- WZn$_{2}$MgO$_{6}$ in R3, Cu on the Zn site (3-fold site), 1 of 8 replaced: DFT-r2SCAN length of lattice vector a 5.157 angstrom, c 13.83 angstrom, doped-site bond distance d$_{avg}$, averaged over the 3 nearest neighbours 1.975 angstrom, atomic volume change ΔΩ/Ω$_{0}$ -0.241 %
- In$_{5}$Ag$_{8}$Ni in Amm2, Zn on the In site (site 2 of 5), 20% Zn-doped: DFT-r2SCAN (remark: doubtful: the k-mesh, or the interpolation on it, may be too coarse) length of lattice vector a 4.631 angstrom, cell length b 3.046 angstrom, c 35.76 angstrom
- PdPtCo$_{2}$ in P4/mmm, Li on the Pd site, 25% Li-doped: DFT-PBEsol length of lattice vector a 2.627 angstrom, c 14.71 angstrom, doped-site bond distance d$_{avg}$, averaged over the 12 nearest neighbours 2.612 angstrom, atomic volume change ΔΩ/Ω$_{0}$ -1.109 %
- Y$_{2}$C$_{3}$N$_{6}$ in C2/m, Mn on the Y site, 1 of 6 replaced: DFT-r2SCAN length of lattice vector a 14.37 angstrom, cell length b 3.717 angstrom, c 5.205 angstrom, atomic volume change ΔΩ/Ω$_{0}$ -2.052 %
- MgCdHgTe3 in P-4m2: DFT-r2SCAN length of lattice vector a 4.634 angstrom, c 19.48 angstrom
- CdHg2STe2 in Cm, Zn substituting for Cd, 1 in 6: DFT-r2SCAN length of lattice vector a 7.699 angstrom, cell length b 13.41 angstrom, c 7.308 angstrom, doped-site bond distance d$_{avg}$, averaged over the 4 nearest neighbours 2.530 angstrom, atomic volume change ΔΩ/Ω$_{0}$ -1.288 %
- Pd$_{6}$Ca$_{2}$Sb$_{3}$ in P31m: DFT-r2SCAN length of lattice vector a 7.677 angstrom, c 4.521 angstrom
- Ag$_{3}$Zr$_{2}$ in I4/mmm, Sc on the Zr site, 1 of 10 replaced: DFT-r2SCAN length of lattice vector a 3.355 angstrom, c 17.46 angstrom, doped-site bond distance d$_{avg}$, averaged over the 14 nearest neighbours 3.205 angstrom, atomic volume change ΔΩ/Ω$_{0}$ -0.031 %
- PtCaGe in P31m, Si on the Ge site, 1 of 9 replaced: DFT-r2SCAN length of lattice vector a 7.050 angstrom, c 4.048 angstrom, doped-site bond distance d$_{avg}$, averaged over the 4 nearest neighbours 2.573 angstrom, atomic volume change ΔΩ/Ω$_{0}$ -0.505 %
- MoTiS$_{2}$Te$_{2}$ in P$\bar{6}$m2: rev-vdW-DF2 length of lattice vector a 3.436 angstrom, c 12.69 angstrom
- SnW$_{2}$S$_{4}$Se$_{2}$ in P1: r²SCAN+rVV10 length of lattice vector a 9.106 angstrom, cell length b 9.358 angstrom, c 9.358 angstrom
- Hf$_{3}$SrAs$_{4}$ in P6$_{3}$/mmc, Ti on the Hf site (site 2 of 2), 1 of 18 replaced: DFT-r2SCAN length of lattice vector a 3.900 angstrom, c 26.52 angstrom, doped-site bond distance d$_{avg}$, averaged over the 6 nearest neighbours 2.661 angstrom, atomic volume change ΔΩ/Ω$_{0}$ -0.441 %
- LaAuAs in P3m1: DFT-PBEsol length of lattice vector a 4.383 angstrom, c 4.162 angstrom, density ρ 9.853 g/cm3, average nearest-neighbor distance 2.757 angstrom, minimum distance between any two atoms 2.550 angstrom
- NbV$_{2}$TiO$_{8}$ in Cmm2, W on the Nb site, 1 of 4 replaced: DFT-r2SCAN length of lattice vector a 6.486 angstrom, cell length b 6.552 angstrom, c 5.936 angstrom, doped-site bond distance d$_{avg}$, averaged over the 6 nearest neighbours 1.923 angstrom, atomic volume change ΔΩ/Ω$_{0}$ 0.124 %
- SnAl$_{2}$Zr$_{5}$ in Fmmm, Hf on the Zr site (14-fold site), 1 of 20 replaced: DFT-r2SCAN length of lattice vector a 10.43 angstrom, cell length b 10.44 angstrom, c 12.55 angstrom, doped-site bond distance d$_{avg}$, averaged over the 14 nearest neighbours 3.190 angstrom, atomic volume change ΔΩ/Ω$_{0}$ -0.210 %
- Zn$_{2}$Rh$_{3}$Zr in P$\bar{3}$m1: DFT-r2SCAN length of lattice vector a 4.369 angstrom, c 10.65 angstrom, density ρ 10.01 g/cm3, average nearest-neighbor distance 2.606 angstrom, minimum distance between any two atoms 2.562 angstrom
- Pd$_{6}$FeMg in P4/mmm, Ag on the Mg site, 1 of 4 replaced: DFT-PBEsol length of lattice vector a 3.869 angstrom, c 7.714 angstrom, doped-site bond distance d$_{avg}$, averaged over the 12 nearest neighbours 2.777 angstrom, atomic volume change ΔΩ/Ω$_{0}$ 0.124 %
- PtRh$_{2}$Mg$_{5}$ in Pbam, Co on the Pt site, 1 of 4 replaced: DFT-r2SCAN length of lattice vector a 5.490 angstrom, cell length b 10.73 angstrom, c 4.363 angstrom, doped-site bond distance d$_{avg}$, averaged over the 8 nearest neighbours 2.616 angstrom, atomic volume change ΔΩ/Ω$_{0}$ -0.880 %
- In$_{2}$Sr$_{3}$P$_{4}$ in Pnnm, Tl on the In site, 12.5% Tl-doped: DFT-HSE06 length of lattice vector a 6.927 angstrom, cell length b 16.32 angstrom, c 4.303 angstrom, doped-site bond distance d$_{avg}$, averaged over the 4 nearest neighbours 2.661 angstrom, atomic volume change ΔΩ/Ω$_{0}$ 0.158 %
- MoZrS$_{4}$ in P$\bar{3}$m1: r²SCAN+rVV10 length of lattice vector a 3.365 angstrom, c 24.76 angstrom
- Al$_{3}$CuPd$_{4}$ in P4/mmm: DFT-r2SCAN length of lattice vector a 3.026 angstrom, c 12.15 angstrom, density ρ 8.512 g/cm3, average nearest-neighbor distance 2.603 angstrom, minimum distance between any two atoms 2.570 angstrom
- Hf$_{4}$Y$_{3}$LaO$_{14}$ in R$\bar{3}$m: DFT-r2SCAN length of lattice vector a 7.439 angstrom, c 18.20 angstrom, density ρ 7.674 g/cm3, average nearest-neighbor distance 2.119 angstrom, mean nearest-neighbour (NN) distance of hafnium for a coordination number of 6 2.064 angstrom
- Ir7Co in Fm-3m, Cu substituting for Co, 1 in 4: DFT-r2SCAN length of lattice vector a 7.642 angstrom, doped-site bond distance d$_{avg}$, averaged over the 12 nearest neighbours 2.717 angstrom, atomic volume change ΔΩ/Ω$_{0}$ 0.018 %
- Ti$_{3}$B$_{4}$ in Immm, Br on the B site (3-fold site), 5% Br-doped: DFT-r2SCAN length of lattice vector a 3.071 angstrom, cell length b 3.303 angstrom, c 13.89 angstrom, doped-site bond distance d$_{avg}$, averaged over the 3 nearest neighbours 2.189 angstrom, atomic volume change ΔΩ/Ω$_{0}$ 3.966 %
- NiIrBaAs$_{2}$ in I$\bar{4}$m2: DFT-r2SCAN length of lattice vector a 4.053 angstrom, c 12.74 angstrom
- HfTe4 in C2/c, I substituting for Te, 1 in 24: DFT-PBEsol length of lattice vector a 9.237 angstrom, cell length b 9.270 angstrom, c 7.100 angstrom, doped-site bond distance d$_{avg}$, averaged over the 3 nearest neighbours 3.037 angstrom, atomic volume change ΔΩ/Ω$_{0}$ 1.315 %
- NbVGe2Sb2 in P4mm, No. 99: DFT-r2SCAN length of lattice vector a 3.683 angstrom, c 8.059 angstrom
- SeS$_{2}$ in P1: rVV10 length of lattice vector a 4.391 angstrom, cell length b 6.308 angstrom, c 6.336 angstrom
- orthorhombic GaLaO$_{3}$, Pr on the La site, 1 of 8 replaced: DFT-PBEsol length of lattice vector a 5.497 angstrom, cell length b 7.764 angstrom, c 5.489 angstrom, doped-site bond distance d$_{avg}$, averaged over the 8 nearest neighbours 2.547 angstrom, atomic volume change ΔΩ/Ω$_{0}$ -0.245 %
- Rb2LiLuCl6 in Fm-3m: DFT-PBEsol length of lattice vector a 10.16 angstrom; vs measured: a = 10.269 Å (elpasolite (cubic K2NaAlF6 type), powder X-ray diffraction)
- Pt$_{2}$IrLa$_{3}$ in C2/m: DFT-r2SCAN length of lattice vector a 13.90 angstrom, cell length b 4.599 angstrom, c 9.808 angstrom
- Ag$_{2}$BaSb$_{2}$ in Cmme, La on the Ba site, 1 of 6 replaced: DFT-r2SCAN length of lattice vector a 6.788 angstrom, cell length b 6.776 angstrom, c 11.74 angstrom, doped-site bond distance d$_{avg}$, averaged over the 16 nearest neighbours 3.695 angstrom, atomic volume change ΔΩ/Ω$_{0}$ -1.228 %